Calculated properties

r²SCAN+rVV10 predicts that the ligand transfer F* + TiCl4 → Cl* + TiFCl3, which hands Cl to a top Ga atom (originally bonded to 3 F and 2 O) on F-terminated β-Ga2O3(010) (11.6 F/nm²) (cell area 1.37 nm²) (remark: this method missed its lab check on barriers; a higher saddle may lie on the way; a lower path may exist; the saddle may be that of another motion; the surface is metastable, as it has a lower form) has a reaction barrier with respect to the adsorbed reactant of 0.53 eV, an ETS relative to the separated reactants of -0.97 eV, a reverse barrier from the adsorbed products of 0.95 eV and an overall barrier including desorption (largest rise from any state to a later one) of 1.33 eV.